HfZrO4 in #7, silicon substituting for hafnium next to interstitial oxygen, polar orthorhombic phase, Hf and Zr in alternate (001) planes, charge +1, spin 1/2, about C1 symmetry, nucleus: Zr with 7 O at 2.03 to 2.31 Å, 2.91 Å from the atom with the most spin by DD-PBE0 on HSE06 geometries (remark: this charge is never the stable one; the isotropic part is numerically unsure by about 3 MHz; the isotropic part lacks core polarization) => ⁹¹Zr Fermi contact term A_iso -2.37 MHz
monoclinic ZrO2 in P21/c, C on O's site next to Hf on Zr's site, charge +3, spin 1/2, on the O site with 3 Zr at a mean 2.09 Å, about C1 symmetry, nucleus: Zr with 6 O at 2.06 to 2.21 Å and 1 C at 2.33 Å, 2.33 Å from the atom with the most spin by HSE (remark: the isotropic part is numerically unsure by about 3 MHz; the isotropic part lacks core polarization) => ⁹¹Zr Fermi contact term A_iso -2.12 MHz